Simulation summary

gaseous N2O, name: nitrous oxide / binary-encounter-Bethe (BEB) theory on Hartree-Fock orbitals with an ωB97M-V threshold (remark: not checked against measurements) / 200 eV total electron ionisation (EI) cross-section 3.49 Å² / 500 eV total electron ionisation (EI) cross-section 2.22 Å² / 1000 eV total electron ionisation (EI) cross-section 1.39 Å²
clean Mo(110) surface, reaction NH3 → NH2* + H*, slab cell with a surface area of 1.12 nm² / RPBE//r2SCAN+rVV10 (remark: r2SCAN+rVV10 missed its lab check on barriers) / activation energy from the adsorbed state 0.92 eV / TS energy relative to separated reactants 0.26 eV